DFT results

clean RuAl(110), surface Ru atom (bonded to 6 Al and 4 Ru, and to Xe of the adsorbate; level with the adsorbate-free surface's top heavy atom) beside reacted XeF2 (split into Xe (on Ru), F (on Al) and F (on Al and Ru)), adsorption density 1.00 nm⁻² / r²SCAN+rVV10 (remark: other products may be lower) / smallest bond length d(Ru–Al) 2.51 Å / longest Ru–Al bond length 2.66 Å / smallest bonded Ru–Ru distance 2.79 Å / max. Ru-Ru bond distance 3.25 Å / d(Ru–Xe_ads) 2.93 Å